Calculated properties

MgZnS2 (P-4m2), +1.5% biaxial strain in the (001) plane
functional: SevenNet-l3i5 (machine-learned potential)
cell volume per atom: 21.9 Å^3/atom

YTi₂Co₂ (I4/mmm, no. 139)
functional: GGA-PBEsol
cell volume per atom: 16.3 Å^3/atom

CdInSbTe (R3m, no. 160)
functional: PBEsol0
cell volume per atom: 33.8 Å^3/atom

K₂NaLaF₆ (I4/m, no. 87), -0.75% biaxial strain in the (001) plane
functional: SevenNet-l3i5 (machine-learned potential)
cell volume per atom: 18.5 Å^3/atom